Computed values

crystal	space group	case	method	result
rock salt NaBr(110) slab	-	6.4 Å film	DFT (PBE)	mean distance to the nearest neighbour 2.953 Å; distance between the film's outermost nuclei 4.255 Å; shortest distance between two atoms 2.893 Å
trigonal AlVC₂(112̄0) slab	P3m1	6.8 Å film	DFT (PBE)	mean distance to the nearest neighbour 1.886 Å; distance between the film's outermost nuclei 5.420 Å; shortest distance between two atoms 1.772 Å
Sc4AlN5	C2/m	(100) surface, 9.1 Å film	DFT (PBE)	mean distance to the nearest neighbour 2.048 Å; distance between the film's outermost nuclei 7.742 Å; shortest distance between two atoms 1.886 Å
orthorhombic AgCuS(100) slab	Cmcm	5.8 Å film	DFT (PBEsol)	mean distance to the nearest neighbour 2.254 Å; distance between the film's outermost nuclei 4.469 Å; shortest distance between two atoms 2.140 Å
tetragonal CuSnO₂(100) slab	P4/nmm	3.8 Å film	DFT (PBEsol)	mean distance to the nearest neighbour 2.003 Å; distance between the film's outermost nuclei 1.933 Å; shortest distance between two atoms 1.905 Å
CdGa4As4Se	R3m	(11-20) surface, 6.2 Å film	DFT (PBE)	mean distance to the nearest neighbour 2.482 Å; distance between the film's outermost nuclei 4.693 Å; shortest distance between two atoms 2.399 Å
monoclinic As₂Se₃	P2₁/c	two-dimensional crystal, 2 layers	r2SCAN+D3(BJ)	mean distance to the nearest neighbour 2.400 Å; height between the outermost atoms 8.073 Å; mean spacing of the layers 5.034 Å
monoclinic In₃AlGaAs₅(010) slab	Cm	4.2 Å film	DFT (PBEsol)	mean distance to the nearest neighbour 2.466 Å; distance between the film's outermost nuclei 2.991 Å; shortest distance between two atoms 2.395 Å
Cr2SbTe	P-6m2	(11-20) surface, 4.0 Å film	DFT (PBEsol)	mean distance to the nearest neighbour 2.662 Å; distance between the film's outermost nuclei 2.833 Å; shortest distance between two atoms 2.659 Å
LuZr	Cm	(010) surface, 6.6 Å film	DFT (PBEsol)	mean distance to the nearest neighbour 3.061 Å; distance between the film's outermost nuclei 5.180 Å; shortest distance between two atoms 2.987 Å
WMoSe4	Pmma	sheet, 4 layers	PBE+D3(BJ)	mean distance to the nearest neighbour 2.530 Å; height between the outermost atoms 22.55 Å; mean spacing of the layers 6.396 Å
orthorhombic TiSi(100) slab	Cmmm	7.2 Å film	DFT (PBEsol)	mean distance to the nearest neighbour 2.617 Å; distance between the film's outermost nuclei 5.470 Å; shortest distance between two atoms 2.587 Å
CrCdSTe	P3m1	(11-20) surface, 3.8 Å film	DFT (PBEsol)	mean distance to the nearest neighbour 2.529 Å; distance between the film's outermost nuclei 3.032 Å; shortest distance between two atoms 2.342 Å
A-type La₂O₃(0001) slab	-	12.1 Å film	DFT (PBEsol)	mean distance to the nearest neighbour 2.411 Å; distance between the film's outermost nuclei 10.20 Å; shortest distance between two atoms 2.333 Å
orthorhombic HfZrTiN₃(010) slab	Imm2	8.9 Å film	DFT (PBEsol)	mean distance to the nearest neighbour 2.127 Å; distance between the film's outermost nuclei 6.780 Å; shortest distance between two atoms 2.038 Å
tetragonal Ta₃NbC₄(110) slab	P4/mmm	4.5 Å film	DFT (PBE)	mean distance to the nearest neighbour 2.154 Å; distance between the film's outermost nuclei 2.313 Å; shortest distance between two atoms 2.146 Å
HfMoN2	P-6m2	(11-20) surface, 5.9 Å film	DFT (PBE)	mean distance to the nearest neighbour 2.093 Å; distance between the film's outermost nuclei 4.583 Å; shortest distance between two atoms 2.014 Å
rhombohedral Zn₂STe(112̄0) slab	R3m	8.1 Å film	DFT (PBEsol)	mean distance to the nearest neighbour 2.358 Å; distance between the film's outermost nuclei 7.008 Å; shortest distance between two atoms 2.260 Å
trigonal CdZnSe₂(112̄0) slab	P3m1	4.1 Å film	DFT (PBEsol)	mean distance to the nearest neighbour 2.419 Å; distance between the film's outermost nuclei 2.703 Å; shortest distance between two atoms 2.368 Å
monoclinic Ge₄SSeTe₂	Pm	two-dimensional crystal, 1 layer	rev-vdW-DF2	mean distance to the nearest neighbour 2.579 Å; height between the outermost atoms 8.406 Å; lattice constant a 4.030 Å; lattice constant b 4.420 Å
rhombohedral MgSnSSe(112̄0) slab	R3m	5.9 Å film	DFT-LDA	mean distance to the nearest neighbour 2.537 Å; distance between the film's outermost nuclei 4.787 Å; shortest distance between two atoms 2.452 Å
Co	-	(10-10) film, about 11 Å thick, with Rh for the outermost Co	DFT (PBE)	mean distance to the nearest neighbour 2.471 Å; height between the outermost atoms 9.615 Å; distance from a replaced site to the nearest atom of the rest of the film 2.516 Å
orthorhombic PdNiZn₂(110) slab	Pmmm	4.3 Å film	DFT (PBE)	mean distance to the nearest neighbour 2.496 Å; distance between the film's outermost nuclei 2.549 Å; shortest distance between two atoms 2.448 Å
cubic PdMg₃(111) slab	Pm3̄m	4.8 Å film	DFT (PBEsol)	mean distance to the nearest neighbour 2.717 Å; distance between the film's outermost nuclei 2.624 Å; shortest distance between two atoms 2.717 Å
tistarite (Ti₂O₃)	-	(101̄1) surface plane, 4.2 Å film	DFT (PBEsol)	mean distance to the nearest neighbour 1.865 Å; distance between the film's outermost nuclei 3.423 Å; shortest distance between two atoms 1.822 Å
orthorhombic Fe₅CoNi₂(010) slab	Cmm2	9.6 Å film	DFT (PBEsol)	mean distance to the nearest neighbour 2.398 Å; distance between the film's outermost nuclei 7.808 Å; shortest distance between two atoms 2.332 Å
rhombohedral PdIr(101̄1) slab	R3̄m	9.4 Å film	DFT (PBEsol)	mean distance to the nearest neighbour 2.645 Å; distance between the film's outermost nuclei 8.757 Å; shortest distance between two atoms 2.592 Å
monoclinic InGaSe₂	Pm	two-dimensional crystal, 1 layer	PBE+D3(BJ)	mean distance to the nearest neighbour 2.535 Å; height between the outermost atoms 5.331 Å; lattice constant a 3.897 Å; lattice constant b 6.773 Å
orthorhombic Nb₃WSi₈(010) slab	Immm	12.2 Å film	DFT (PBE)	mean distance to the nearest neighbour 2.580 Å; distance between the film's outermost nuclei 10.52 Å; shortest distance between two atoms 2.524 Å
Ca2Cu	Pnma	(010) surface, 6.2 Å film	DFT (PBEsol)	mean distance to the nearest neighbour 2.765 Å; distance between the film's outermost nuclei 4.229 Å; shortest distance between two atoms 2.443 Å
CrTiHfN3	I4mm	(110) surface, 6.5 Å film	DFT (PBEsol)	mean distance to the nearest neighbour 2.034 Å; distance between the film's outermost nuclei 4.509 Å; shortest distance between two atoms 1.953 Å
zinc-blende AlP	F-43m	(110) surface, 9.7 Å film	DFT (PBE)	mean distance to the nearest neighbour 2.355 Å; distance between the film's outermost nuclei 8.139 Å; shortest distance between two atoms 2.330 Å